* free-standing ZrO₂ slab (parent phase: polar orthorhombic Pca21, orientation: (101), cation layers: 8), polar axis: c, cell area: 37 Å², adsorbed H₂O: 3 per face, H⁺ moved from positive to negative face: 1: r2SCAN+rVV10 (remark: not checked against measurements) effective coordination number in cation layer 7 (counted from the polarization's positive face) 6.9, effective coordination number in cation layer 8 (counted from the polarization's positive face) 6.5